DFT results

GaN–a-Hf0.7Zr0.3O1.45N0.36 interface by r²SCAN with hybrid band edges (remark: a learned potential made the glass) => hole tunneling barrier 0.30 eV
CsCl-type TbZn(100) covered by L12 HfIr3(100) by r²SCAN+rVV10 => work of interfacial separation 4.80 J/m2, minimum atom–atom distance between film and substrate 2.45 Å, Φ(HfIr3) − Φ(TbZn) 0.84 eV
P63/mmc Cr2AlC(0001) on P4/nmm Ta2Se(001) by r²SCAN+rVV10 => work of interfacial separation 2.03 J/m2, minimum atom–atom distance between film and substrate 2.38 Å, Φ(Cr2AlC) − Φ(Ta2Se) 1.02 eV
Ge–a-Hf0.9Y0.1O1.95 interface by dielectric-dependent PBE0 (remark: a learned potential made the glass; this method failed its lab check) => calculated Eg of the dielectric 6.165 eV